| Crystal | System | Functional | Remark | Result |
|---|---|---|---|---|
| tetragonal SrTiO<sub>3</sub> | Ir<sub>Ti</sub> defect, q = +1, S = 1, approximate C1 symmetry | PBEsol on HSE06 geometries | some of the distortion may be the host's own | N↑ − N↓ summed over all Ir atoms 0.98 electrons; N↑ − N↓ summed over all O atoms 0.96 electrons; N↑ − N↓ summed over all Sr atoms 0.03 electrons; N↑ − N↓ summed over all Ti atoms 0.04 electrons |
| clean Mo(110) | surface Mo atom (bonded to 10 Mo, and to 2 C and O of the adsorbate; 0.1 Å above the adsorbate-free surface's top heavy atom) beside intact adsorbed 2,2,6,6-tetramethyl-3,5-heptanedione (enol), adsorbate coverage of 0.65 per nm² | RPBE ΔSCF on r2SCAN+rVV10 geometries | its lab check passed, but had no case like this | Mo 3d5/2 core-level binding energy (CLBE, Fermi-level reference, aligned to one measured peak) 227.75 eV; ΔE<sub>B</sub>(Mo 3d5/2) relative to the substrate line -0.15 eV |